Crystal, Symmetry, System, Functional, Remark, Result
clean Cu(111), -, "Si atom (in C2H6Si; bonded to 2 C, and to 3 Cu of the surface) of the adsorbed product of the step SiMe3* → SiMe2* + Me* (earlier: SiMe3(NMe2) dissociates at its bond to NMe2), adsorbed at a surface density of 1.14 × 10¹⁴ per cm²", RPBE ΔSCF on r2SCAN+rVV10 geometries, "its lab check passed, but had no case like this; the product may have lower forms", "Si 2p3/2 core-level binding energy (CLBE, Fermi-level reference, aligned to one measured peak) 99.22 eV"
4H-SiC, "P63mc, No. 186", "F_C–N_i complex, 4H polytype, charge +1, spin 1/2, on the hexagonal site of C, about Cs symmetry, nucleus: F with 1 Si at 1.62 Å, part of the defect, 1.96 Å from the atom with the most spin", PBEsol on HSE06 geometries, "a lower, rearranged state exists", spin-up minus spin-down electron count in the atom's Voronoi cell 0.084 electrons